Formula	Space group	Case	Theory	Remark	Result
gas-phase reaction BiMe2(nPr) → BiMe2 + nPr	-	-	CCSD(T)//PBE0-D3(BJ)	not checked against measurements	bond dissociation enthalpy at 298 K 207.0 kJ/mol
zinc oxide	P6₃mc, hexagonal	interstitial Cu atom at the (101̄0) inversion domain boundary (IDB* structure), defect charge of +1	r2SCAN	-	Bader charge of Cu at the lowest-energy site in the fault 0.59 e; nearest-neighbor distance of Cu at the most stable fault site 1.84 Å; copper Bader net charge away from the fault (bulk-like site) 0.58 e; shortest interatomic distance to Cu at a site far from the fault 1.798 Å